Calculations on CaGa3Al [I4mm, no. 107] with optB88-vdW yield a density of electronic states g(E) within roughly 0.4 eV on either side of the Fermi level of 0.252 states/eV per atom.
With r²SCAN, we obtain for a neutral Cu-on-Cd antisite in Cu2CdGeS4 [I-42m] (32-atom cell, from the pure elements) a formation enthalpy of 0.98 eV.
Calculations on a neutral Se vacancy in Ta3WS6Se2 [Imm2, no. 44] (24 atoms per supercell) with HSE06+D3(BJ) yield a density of electronic states g(E) within roughly 0.4 eV on either side of the Fermi level of 0.260 states/eV per atom.
Calculations on a (11-20)-oriented surface of Al3BN2P2 [P3m1, no. 156] (film 8.2 angstroms in thickness) with r²SCAN yield an ionization energy of 5.06 eV.
With AM05, we obtain for a neutral C vacancy in RbLaSiC4N8 [I-4, no. 82] (30 atoms per supercell) (remark: doubtful) a calculated largest energy gap near the Fermi level of 1.732 eV.
Calculations on a Cu substitutional on Ni (site 1 of 3) in TaNi7 [P-6m2, no. 187] (1 in every 21 substituted) with MACE-MPA-0 (machine-learned potential) yield a substitution energy of -0.06 eV.
With r²SCAN, we obtain for a (100)-oriented surface of magnesium selenate (MgSeO4) [I-4, no. 82] (film 5.4 angstroms in thickness) an ionization energy of 8.64 eV.
Calculations on a (100)-oriented surface of CrNi4 [I4/m, no. 87] (film 8.3 angstroms in thickness) with GGA-PBEsol (remark: doubtful) yield a surface formation energy of 3.28 J m⁻².
With r²SCAN, we obtain for CoPt3Cu3Ni [C2, no. 5] (remark: doubtful: the cell and its end members may not have kept one structure) a ΔH_mix relative to CoPt3Ni4 (Imm2) and CoPt3Cu4 (Imm2) of 13.60 meV/atom.
Calculations on a neutral In vacancy (site 5 of 5) in Sr3ScIn12 [P4/mmm, no. 123] (32-atom cell, chemical potentials of the pure elements) with r²SCAN+D3(BJ)-ATM yield a formation enthalpy of 0.93 eV.
Calculations on AuSn4Sb2 [C2/m, no. 12] with r²SCAN yield an a-axis lattice constant of 12.89 Å, a cell parameter along the b axis of 4.260 Å, a lattice parameter c of 7.930 Å, a crystal density of 7.419 g cm⁻³, an avg. NN distance r_NN of 2.800 Å and an angle between the a and c axes of the conventional cell of 109.8 degrees.
With BEEF-vdW, we obtain for PdIr2Si2 [C2/m, no. 12] a mean atomic volume of 14.9 Å^3/atom.
Calculations on Co substituting for Cu in PdCu4Sb [F-43m] (1 in 16) with r²SCAN yield a density of electronic states g(E) within roughly 0.4 eV on either side of the Fermi level of 0.422 states/eV per atom, a spin polarization near the Fermi level of -5.23 %, a net spin magnetic moment per cell of 1.912 μ_B and a largest atomic spin magnetic moment of 1.919 μ_B.
Calculations on a (010)-oriented surface of MgHf3Pt2 [Pmc21, no. 26] (film 8.0 angstroms in thickness) with r²SCAN (remark: doubtful) yield a workfunction of 3.68 eV.
With r²SCAN, we obtain for a (10-10)-oriented surface of Ca3PdAl3Ge2 [P-62m, no. 189] (film 6.0 angstroms in thickness) a workfunction of 3.35 eV.
Calculations on the (010) surface of BaO6Cl2 [Fdd2] (13.3 Å film) with HSE06 yield a calculated smallest direct gap of 7.130 eV.
With LAK, we obtain for the neutral H interstitial in CaInAlS4 [Cmcm, no. 63] (28-atom cell, chemical potentials of the pure elements) (remark: doubtful: it includes the strain energy of another functional's geometry) a formation enthalpy of 1.56 eV.
Calculations on Nb substituting for La in LaTaO4 [Cmc21] (1 in 4) with PBEsol+DMFT yield a max. long-lived d moment (PM state) of 1.658 μ_B and a maximum equal-time d-shell moment of 2.017 μ_B.
With GGA-PBEsol, we obtain for Ag substituting for Pd (next to 4 Au and 8 Pd) in Pd5Au2Cu [I4/mmm] (1 in 20) a substitution energy of 0.04 eV.
Calculations on a neutral Pd vacancy in Nb3Pd2 [I4/mmm, no. 139] (in the palladium-rich limit, using a cell of 25 atoms) with GGA-PBEsol yield a formation enthalpy of 3.00 eV.
With r²SCAN, we obtain for CaPtP [P213] a calculated band gap E_g of 0.00 eV.
With r²SCAN, we obtain for the (100) surface of Zr2Co2Al [P4/mbm] (13.7 Å film) a density of electronic states g(E) within roughly 0.2 eV on either side of the Fermi level of 0.795 states/eV per atom.
With HISS, we obtain for Y3NbRu4 [P4/mmm, no. 123] a density of electronic states g(E) within roughly 0.4 eV on either side of the Fermi level of 0.306 states/eV per atom.
Calculations on a neutral Zr vacancy in HfZrPd4In2 [P-6m2] (32-atom cell) with r²SCAN yield a mean radial displacement of the defect's first coordination shell (positive outward) of 0.061 Å and a greatest distance moved by any host atom of 0.136 Å.
With PET-OMat-S (machine-learned potential), we obtain for Co5Pt3Ni6 [P3m1, no. 156] an elastic constant C44 of 62.72 GPa and a Voigt-Reuss-Hill Poisson ratio ν_VRH of 0.317.
Calculations on a Pd substitutional on vanadium in zircon-type scandium orthovanadate (1 in every 8 substituted) with GGA-PBEsol yield a net spin magnetic moment per cell of 1 μ_B and a largest atomic spin magnetic moment of 0.296 μ_B.
Calculations on Si2SO3 [C2, no. 5] with revTPSS yield a ΔH_mix relative to SiS2 (I-42d) and SiO2 (I-42d) of 60.10 meV/atom.
With r²SCAN+D3(BJ), we obtain for a (110)-oriented surface of CsCl-type caesium hydride [Pm-3m, no. 221] (film 7.9 angstroms in thickness) (remark: doubtful: it includes the strain energy of another functional's geometry) a surface formation energy of 0.26 J m⁻².
Calculations on a neutral P-on-Pt antisite in SrLaPt2P2 [P63/mmc, no. 194] (36-atom cell, chemical potentials of the pure elements) with GGA-PBEsol yield a formation enthalpy of 1.24 eV.
With GGA-PBEsol, we obtain for a Cd substitutional on In in LaScIn [P4/nmm, no. 129] (1 in every 8 substituted) a substitution energy of 0.65 eV.
With vdW-DF3-opt2, we obtain for a W substitutional on Cu (site 2 of 2) in famatinite-type Cu3AsSe4 (1 in every 12 substituted) a density of electronic states g(E) within roughly 0.4 eV on either side of the Fermi level of 0.404 states/eV per atom.
Calculations on a (100)-oriented surface of NbRhPtCu [I-4m2, no. 119] (film 7.8 angstroms in thickness) with vdW-DF3-opt1 (remark: doubtful: it includes the strain energy of another functional's geometry) yield a surface formation energy of 2.79 J m⁻².